PBEsol on HSE06 geometries predicts that the S-W pair (S_O–W_Hf) in monoclinic HfO₂ (charge 0, spin 1, on the O site with 3 Hf at a mean 2.08 Å, about C1 symmetry, nucleus: Hf with 7 O at 2.04 to 2.23 Å, 3.49 Å from the atom with the most spin) (remark: hardly checked against measurements for such a metal; the isotropic part lacks core polarization) has an isotropic hyperfine coupling constant of ¹⁷⁷Hf of 5.71 MHz and a ¹⁷⁷Hf dipolar HFC A_dip (A∥ = A_iso + 2A_dip) of 0.27 MHz.